Computed values

formula; symmetry; system; theory; remark; formation energy [eV]
ordered Ge1.5Si1.5N4; P3, trigonal; neutral interstitial Li (Li(i)), 28-site supercell, all Δμ = 0 relative to the elemental phases; SevenNet-0+D3(BJ) (machine-learned potential); -; -1.66
RuRhAlSi; F-43m, cubic; neutral antisite Al on the Si sublattice (AlSi), 32-site supercell, all Δμ = 0 relative to the elemental phases; r2SCAN meta-GGA; -; -1.28
Bi2Sb4S2Te7; P3m1, trigonal; neutral vacant Te site (VTe) (site 3 of 7), 45-site supercell, all Δμ = 0 relative to the elemental phases; vdW-DF-cx; doubtful: it includes the strain energy of another functional's geometry; 1.71
LaZnAl2Si; I4mm, tetragonal; neutral vacant La site (VLa), 25-site supercell, all Δμ = 0 relative to the elemental phases; AM05; doubtful: it includes the strain energy of another functional's geometry; 3.57
Sr3Ir4Sn4; I-42m, tetragonal; neutral antisite Ir on the Sn sublattice (IrSn), 33-site supercell, all Δμ = 0 relative to the elemental phases; GGA-PBEsol; -; 1.56
CaZnIn; P31m, trigonal; neutral vacant Zn site (VZn), 27-site supercell, all Δμ = 0 relative to the elemental phases; GGA-PBEsol; -; 0.99
HfTi3Zn8; P3m1; neutral Ti vacancy (next to 4 Ti and 12 Zn), 36-atom cell, from the pure elements; r2SCAN meta-GGA; doubtful; 2.47
Sc5PdGa4; P4/mmm; neutral Sc-on-Pd antisite, 40-atom cell, from the pure elements; r²SCAN+D3(BJ)-ATM; doubtful: it includes the strain energy of another functional's geometry; 2.54
Au3Ag; Cmmm, orthorhombic; neutral vacant Au site (VAu) (next to 4 Ag and 8 Au), 32-atom host supercell, Au-rich regime; r2SCAN meta-GGA; -; 0.67
ScPdSn; P-62c, hexagonal; neutral vacant Sn site (VSn), 36-site supercell, all Δμ = 0 relative to the elemental phases; rMS-RPBEl; doubtful: it includes the strain energy of another functional's geometry; 2.63
AgCN4H4; P-1; neutral H vacancy (site 3 of 4), 40-atom cell, from the pure elements; DFT-LDA; doubtful: it includes the strain energy of another functional's geometry; 2.32
La4Ni3Pb4; R3, rhombohedral; neutral antisite Ni on the Pb sublattice (NiPb) (7-fold site), 33-site supercell, all Δμ = 0 relative to the elemental phases; GGA-PBEsol; -; -0.59
Ga3Al2N2P3; I-4m2, tetragonal; neutral antisite N on the P sublattice (NP) (next to 4 Al), 50-site supercell, all Δμ = 0 relative to the elemental phases; rVV10; doubtful: it includes the strain energy of another functional's geometry; -1.85
MgNbRuAl; F-43m; neutral Mg-on-Ru antisite, 32-atom cell, from the pure elements; SCAN; doubtful: it includes the strain energy of another functional's geometry; 4.76
ordered Ge0.5Si6.5C; Cm, monoclinic; neutral vacant Si site (VSi) (site 8 of 10), 32-site supercell, all Δμ = 0 relative to the elemental phases; GGA-PBEsol; -; 1.67
RaThN2; P6_3/mmc, hexagonal; neutral antisite Th on the Ra sublattice (ThRa), 32-site supercell, all Δμ = 0 relative to the elemental phases; r²SCAN+D3(BJ)-ATM; doubtful: it includes the strain energy of another functional's geometry; -1.28